Computed values

According to r2SCAN+rVV10 shifted to the HSE06 gap, the potassium manganese sulfide K2MnS2 [Ibam] has a direct optical absorption onset E_onset at 1 μm⁻¹ of 3.86 eV, a computed blueshift of the absorption onset from the bandgap of 0.21 eV, a direct optical absorption onset E_onset at 10 μm⁻¹ of 4.06 eV, a direct optical absorption coefficient α at λ = 589 nm of 0.00 per μm and an ideal solar cell efficiency for a 0.5 μm thick absorber with direct absorption only of 0.2 %.
At the DFT (r2SCAN) level, Sr3Cu2Ga2 intermetallic [Pbcm] shows a saturation magnetization of 0.012 T and a spin polarization at E_F of 6 %.
According to DFT (r2SCAN), the chromium cobalt hydride CrCoH [Pmma] has an unscreened Drude plasma energy of 2.70 eV, a position of the lowest plasmon resonance of 16.80 eV, a solar absorptance of an opaque sample of 40 %, a luminous transmittance of a 10 nm thick film of 12 % and a mean interband ε″ (800–2500 nm) of 36.
At the DFT (r2SCAN) level, ZrCuAu intermetallic [I4mm] shows a real part ε_1 of the complex permittivity for 633 nm light of 3.9 and an ε_2 at 633 nm of 25.
According to DFT (r2SCAN), Co2ZnAl intermetallic [P4/mmm] has a ρ × λ (worst axis) of 11.8 ×10⁻¹⁶ Ω m².
At the r2SCAN+U+rVV10 level, CuSbF5 [C2/c] shows a highest spin moment in any atom-centred sphere of 0.80 Bohr magnetons, an average spin splitting in the highest 1 eV of occupied states of 0.045 eV, a mean spin splitting ⟨ΔE_s⟩ of the empty bands (lowest 1 eV) of 0.020 eV and a stabilization energy of the best altermagnetic state over the best competing magnetic state of -0.1 meV per magnetic atom.
According to DFT (r2SCAN), Fe2Rh intermetallic [Cmmm] has an unscreened Drude plasma energy of 4.76 eV, a minimum unscreened ħω_p over polarizations of 4.69 eV, a solar absorptance of an opaque sample of 40 %, a luminous transmittance of a 10 nm thick film of 17 %, a bandwidth of hyperbolic dispersion of 0.00 eV and a mean interband ε″ (800–2500 nm) of 39.
At the DFT (r2SCAN) level, Y6Ir5Cu intermetallic [Immm] shows a formation energy from the elements of -0.79 eV/atom.
At the hybrid DFT (HSE06) level, sodium tetrafluoroscandate (NaScF4) [P3_1] shows a computed E_gap of 8.83 eV.
At the DFT (r2SCAN) level, Ru-99 Mossbauer data on ruthenium zinc phosphide Ru4ZnP2 [Pnma] shows a site-averaged isomer shift δ_IS (rel. to Ru metal) of -0.49 mm/s.
At the DFT (r2SCAN) level, YbCuBi [P63mc] shows a n(Yb 5d) per atom summed over filled states of 1.9, a n(Yb 4f) per atom summed over filled states of 13.8, an ytterbium 4f band centre (filled states only, Fermi level at zero) of -0.36 eV, a n(Cu 3d) per atom summed over filled states of 9.8, a copper 3d band centre (filled states only, Fermi level at zero) of -3.54 eV and a n(Bi 6s) per atom summed over filled states of 1.5.
At the DFT (r2SCAN) level, AgRb2BrF3 [Amm2] shows a V_zz(Rb) of 3.26 ×10²¹ V/m², an EFG asymmetry (Rb) of 0.28, an absolute value of the nuclear quadrupole coupling constant of rubidium of 10.5 MHz, a highest nuclear quadrupole resonance frequency of rubidium of 5.33 MHz, a V_zz(Ag) of 5.91 ×10²¹ V/m² and an EFG asymmetry (Ag) of 0.23.